| compound | symmetry | system | theory | remark | result |
|---|---|---|---|---|---|
| IrRh2Co9 | P-62m | +0.75% biaxial strain in the (0001) plane | DFT-LDA | - | spin polarisation near the Fermi level -19.17 %; largest spin moment on one atom 1.697 μB |
| Si2CrMo2N5 | No. 160 | - | DFT (PBEsol) | not the ground state | spin polarisation near the Fermi level 21.74 % |
| IrCo2 | C2/c | -0.75% biaxial strain in the (001) plane | DFT (PBE) | - | spin polarisation near the Fermi level 0.79 %; largest spin moment on one atom 1.517 μB; energy relative to the unstrained cell 2.261 meV/atom; mean in-plane stress, positive in tension -3.615 GPa |
| VSiC2 | No. 115 | - | DFT-LDA | doubtful | spin polarisation near the Fermi level 4.35 % |
| Mn3CoN | R3m | - | DFT (PBE) | - | spin polarisation near the Fermi level 22.95 %; largest spin moment on one atom 1.386 μB |
| Sr2ZrRuO6 | No. 123 | -1.5% uniaxial strain along [001], other dimensions held | DFT (PBEsol) | - | spin polarisation near the Fermi level -1.52 %; uniaxial stress, positive in tension -5.323 GPa |
| Ba2FeMoSe6 | No. 87 | - | DFT (PBEsol) | doubtful | spin polarisation near the Fermi level -67.09 %; largest spin moment on one atom 2.545 μB |
| Pb2TiMoO6 | No. 225 | on the lattice of Ba2TiMoO6 | r2SCAN meta-GGA | doubtful | spin polarisation near the Fermi level 86.37 %; largest spin moment on one atom 1.450 μB |